First-principles data

At the EAM (force field) level, WPd12 [Im-3] shows a VRH shear modulus G of 41.32 GPa, a Hill Young's modulus E$_H$ of 115.2 GPa, a C$_{11}$ of 270.6 GPa, a C$_{12}$ of 137.7 GPa, a C$_{44}$ of 29.76 GPa and a ν$_H$ of 0.394.